Computed values

gaseous BCl3(NHMe2), name: trichloro(dimethylamine)boron by r2SCAN-D4//ωB97X-D3(BJ) (remark: not checked against measurements; the ion is at best metastable) => anion VDE (anion is a weakly bound complex of fragments) 2.04 eV
gaseous IrI, name: iridium monoiodide by CCSD(T)//ωB97X-D3(BJ) (remark: not checked against measurements; a ground state's spin is unsure) => adiabatic electron affinity (EA_a) 2.02 eV
bare bixbyite In$_{2}$O$_{3}$(111) surface, top In atom (originally bonded to 5 O) carrying 3 HCOO (the surface has 3 H on its O atoms), in-plane supercell area: 1.78 nm2 by r2SCAN+rVV10 (remark: a state may be metastable) => Bader charge q of the indium atom 2.04 e, total ligand charge from Bader analysis -2.19 e, Δz(In), outward positive 1.03 Å, shortest In–surface bond length 2.11 Å, remaining back-bond count of the In atom to the surface 3
cleavage of the Si–N bond of the silicon nitride cluster model Si(OH)$_{3}$-N(SiH$_{3}$)$_{2}$ by NH$_{3}$ in aqueous solution, associative pathway, 3 additional explicit waters, etchant concentration 1 mol/L by r2SCAN-D4/SMD//B3LYP-D4 (remark: this method missed its lab check; ωB97M-V's Si-N barriers are far below those from measured etch rates) => maximum Gibbs energy rise from the reactants or any minimum to a later transition state at 25 °C 107.4 kJ/mol, log10 of the reaction rate per bond in 1/s from the Eyring equation at 25 °C with 1 M etchant -6.0
anatase TiO$_{2}$ supercell of 24 formula units with 2 Ti replaced by Sc and 1 O vacancy, lowest-energy configuration found, zero stress, space group Pmm2, ideal anatase axes a ≤ b by PBEsol (remark: not checked against measurements; includes local shifts around the defects) => avg. Ti polar shift ∥ a 0.000 Å, mean Ti polar displacement ⟨u$_{b}$⟩ 0.000 Å, mean polar displacement Δ_Ti along c 0.007 Å, P$_{ion}$ (formal charges) 1.0 μC/cm²
Ce-doped m-ZrO$_{2}$ (P21/c), 12.5 cat% Ce, fully relaxed Zr$_{28}$Ce$_{4}$O$_{64}$ supercell, one special quasi-random structure by HSE06 (remark: not checked against measurements) => theoretical energy band gap (counting any defect levels) 4.1 eV
amorphous phase of In-Ga-Zn-O with 2:1:1 cation stoichiometry, O atom (bonded to 1 In, 2 Ga and 1 Zn; 3.89 Å from the defect) at interstitial H (charge -1; as a hydroxyl; nearest metals In at 2.6 Å, In at 2.7 Å, Zn at 2.8 Å, Ga at 2.8 Å and Zn at 3.2 Å) by LAK on r2SCAN geometries (remark: such values missed their lab check; a learned potential made the glass; it may ionize in a larger cell; metals trap two of the electrons, and in HSE06 such forms are almost never as stable as charge +1) => NQCC C_Q for ¹⁷O -3.04 MHz
the reaction Ta(HCl)N* → TaN* + HCl* on N-terminated ε-TaN(10-11) by harmonic transition-state theory on RPBE//rev-vdW-DF2 (remark: freeing the products takes more than this barrier; only an estimate, as no saddle converged; a reactant or product has no intact minimum) => log₁₀ of the forward rate constant k$_{f}$ (s⁻¹) at 200 °C 12.9, log₁₀ of the forward rate constant k$_{f}$ (s⁻¹) at 300 °C 12.9, log₁₀ of the forward rate constant k$_{f}$ (s⁻¹) at 400 °C 12.9
wurtzite GaN [P63mc], Mn on Ga's site, charge -1, spin 5/2, about C3v symmetry, nucleus: N with 4 Ga at 1.95 to 1.96 Å, 3.23 Å from the atom with the most spin by r2SCAN on HSE06 geometries => C$_{Q}$(¹⁴N) 0.05 MHz, Voronoi spin population of the atom 0.009 electrons
NO* → N* + O* on Al/Sc-terminated Al$_{3}$Sc(111) by r2SCAN+rVV10//rev-vdW-DF2 (remark: not checked against measurements) => reaction energy at infinite separation of the adsorbed species -3.76 eV
a-Ta$_{2}$O$_{5}$ slab with 4.7 surface OH per nm², reaction C4H12NSi* + H2O → C4H13NOSi + H* at a full inhibitor layer of bis(dimethylamino)dimethylsilane (bound by SiMe2(NMe2)2 + H* → SiC4H12N* + C2H7N; 3.1 per nm²), 1.27 nm² surface unit cell, gas-phase pressure of 10 Pa by transition-state theory on r2SCAN+rVV10 (remark: this method missed its lab check on layers' densities and losses; a higher saddle may lie on the way; one patch of a glass that a learned potential made; the slab has a lower form; with estimated vibrations) => log10 of the attempt frequency for reaction from the adsorbed state in s⁻¹ at 250 °C 11.7, log10[k(250 °C)/s⁻¹] for the adsorbed precursor state reacting -3.9
gas-phase bond fission of TaF$_{3}$(OH) yielding TaF$_{2}$(OH) + F by CCSD(T)//ωB97X-D3(BJ) (remark: not checked against measurements) => bond dissociation energy D_0 5.64 eV
TiSi [Pnma], interstitial C, another low site, C next to 4 Ti and 2 Si, 1.78 Å from the nearest ideal Ti site by r2SCAN (remark: rough, from a coarse k-mesh) => defect relaxation volume 5.7 Å^3
a free-standing (010) film of 6 cation layers cut from antipolar orthorhombic (Pbca) HfO2, indexed on a 10.0 × 5.2 × 5.0 Å cell, at +1.5% biaxial strain, bare by PBEsol on r2SCAN+rVV10 geometries (remark: not checked against measurements) => surface energy γ (mean of both faces, relative to the equally strained crystal) 1.6 J/m^2, E$_{rel}$ (ref. bulk m-phase, P21/c, at zero strain) 503.4 meV per cation, relative energy of the identically strained bulk counterpart (unstrained monoclinic P21/c bulk taken as zero) 60.6 meV per cation, absolute difference in E$_{vac}$ between the top and bottom surfaces 0.00 eV
amorphous phase of In-Ga-Zn-O with 2:1:2 cation stoichiometry, O atom (neighbours Ga at 1.84 Å (which has 3 O), In at 2.12 Å (4 O), In at 2.23 Å (6 O); 3.05 Å from the defect) at an O vacancy (charge +1; the missing O was bonded to 2 In, 1 Ga and 1 Zn; nearest metals Ga at 1.8 Å, Zn at 1.9 Å, In at 2.7 Å, In at 2.7 Å and Zn at 3.3 Å) by r2SCAN (remark: a learned potential made the glass; this form is never the stable one in HSE06) => integrated s spin density within the atom's PAW sphere 0.005 electrons, p-electron spin moment of the atom within its PAW sphere 0.056 electrons
clean (111) surface of rhodium, Cl atom (in ClIn; bonded to In) of reacted InCl3 (split into ClIn (on Rh) and 2 × Cl (on Rh)), adsorbed at an areal density of 1.01/nm² by r2SCAN on r2SCAN+rVV10 geometries (remark: other products may be lower) => net Bader charge of the chlorine atom in the ground state -0.55 e
transition state in the aqueous cleavage of the Si-F bond of SiH(SiH3)2-F (a cluster model of silicon after a halogen's etch) by water (helped by HF), 3 further explicit waters, etchant at 1 mol/L, direct path with no adduct; at this point: Si-O forms, Si-F breaks and 5 H transfers by ωB97M-V/SMD//B3LYP-D4 => WBI of the Si–F bond to the leaving group 0.30, IAO charge on the central Si atom 0.68 e, IAO charge on the leaving F -0.62 e, Wiberg bond order of the Si–O bond being formed 0.47
interstitial hydrogen in amorphous indium gallium zinc oxide (In:Ga:Zn = 4:2:3) by HISS (remark: a learned potential made the glass; not checked against measurements; leaves out levels buried in the valence band; some of its traps are shallow in r2SCAN, and may ionise in a larger cell) => standard deviation over sites of the filled Kohn-Sham defect level (charge -1, as a hydroxyl beside two trapped electrons) 0.57 eV
the gas-phase reaction AsH2(SH) → AsH + H2S by ωB97M-V//PBE0-D3(BJ) (remark: not checked against measurements) => enthalpy of reaction at 298 K 159.9 kJ/mol, free energy change ΔG for the reaction at 298 K, 1 bar 121 kJ/mol, free energy change ΔG for the reaction at 500 K, 1 bar 94 kJ/mol, free energy change ΔG for the reaction at 700 K, 1 bar 67 kJ/mol
a-SiO$_{2}$ slab with 4.1 surface OH per nm², reaction OH* + nPrCOOH → C4H7O2* + H2O (nPrCOOH = butanoic acid), 1.45 nm² periodic slab model by r2SCAN+rVV10 (remark: this method missed its lab check on barriers; one patch of a glass that a learned potential made; the slab has a lower form) => energy barrier with respect to the adsorbed state 1.10 eV, energy of the transition state with respect to the separated reactants -0.23 eV
organosilicate glass (SiCOH) with one methyl group to three Si (modelled as Si30C10O55H30), reaction Si-CH3 + NH3 → Si-NH2 + CH4 of one molecule with one Si-CH3 bond, at one 1.83 Å bond picked as typical, with the attacked Si bonded to 3 O and 1 C, and the leaving C to 3 H and 1 Si at angles of 108°, 112° and 113° to the bond by r2SCAN on r2SCAN+rVV10 geometries (remark: not checked against measurements; the glass is a bond-switching model) => insertion energy of the intact molecule from the gas phase to a site beside the bond in the empty glass -0.08 eV
Al-site In near the a-Al$_{2}$O$_{3}$/a-InGaZnO$_{4}$ interface, site in the amorphous InGaZnO$_{4}$ film, 0.2 Å off interface 1, CN = 5 (O) by TASK (remark: one site in one model; the same calculation in HSE06 missed its lab check) => defect effective U parameter centered on charge state +1 -0.16 eV
clean (0001) surface of cobalt, surface Co atom (bonded to H and 9 Co; level with the adsorbate-free surface's top heavy atom; one of 2 alike) beside reacted SiH4 (split into SiH3 (on Co) and H (on Co)), adsorbed at an areal density of 1.19/nm² by RPBE ΔSCF on r2SCAN+rVV10 geometries (remark: its lab check passed, but had no case like this; its calibration, in a metal, may not carry over; other products may be lower; about the mean of a spin-split line) => cobalt 2p3/2 electron binding energy below the Fermi level after calibration against a single experimental peak 778.15 eV
gas-phase dissociative electron attachment e⁻ + NHiPr → iPr + NH⁻, parent molecule: isopropylaminyl radical by r2SCAN-D4//ωB97X-D3(BJ) (remark: not checked against measurements) => thermodynamic threshold energy at 0 K 2.85 eV